First-principles data

## Be0.7Si0.3O1.3/GaN
dielectric-dependent PBE0 results
remark: a learned potential made the glass
computed insulator band gap: 8.56 eV

## Zn0.6B0.4O1.2/GaN
dielectric-dependent PBE0 results
remark: a learned potential made the glass
computed insulator band gap: 5.81 eV